According to rMS-RPBEl, an Ag-on-Mg substitution (Ag_Mg) (next to 2 Al, 2 In and 8 Mg) in Mg6InAl [P4/mmm, tetragonal] (16.7% Ag-doped) has an electronic DOS in a window of about ±0.4 eV centered on the Fermi energy of 0.382 states/eV per atom.